formula & space group & system & functional & remark & result \\
\hline
α-aluminum(III) oxide & - & Y$_{\mathrm{Al}}$–Ga$_{\mathrm{Al}}$ complex, in its lowest form at each charge & HSE & not checked against measurements & P$_{min}$ (q = 0), lowest principal value of the elastic dipole tensor P$_{ij}$ (P > 0 for expansion) 18.5 eV; middle principal value of the elastic dipole tensor P$_{ij}$ at q = 0 (positive = expands the crystal) 30.2 eV; largest principal value of the elastic dipole tensor in charge state 0 (positive for lattice expansion) 30.2 eV \\
wurtzite GaN & P63mc & F on N's site next to S on N's site, in its lowest form at each charge & r²SCAN & the pair may not be bound; not checked against measurements & lowest principal value of the elastic dipole tensor for q = +3, E$_{F}$ = E$_{VBM}$ (positive = expansive) 18.3 eV; intermediate principal value of the elastic dipole tensor (positive = expansive) for charge state +3, Fermi level at the VBM 29.6 eV; elastic dipole tensor, max. principal value (q = +3, E$_{F}$ at VBM, > 0 for expansion) 29.7 eV \\
4H-carborundum & P6$_{3}$mc, #186 & O$_{\mathrm{i}}$–Sc$_{\mathrm{Si}}$ complex, in its lowest form at each charge & DD-r2SCAN & not checked against measurements & P$_{min}$ (q = 0), lowest principal value of the elastic dipole tensor P$_{ij}$ (P > 0 for expansion) 10.7 eV; middle principal value of the elastic dipole tensor P$_{ij}$ at q = 0 (positive = expands the crystal) 26.8 eV; largest principal value of the elastic dipole tensor in charge state 0 (positive for lattice expansion) 45.3 eV \\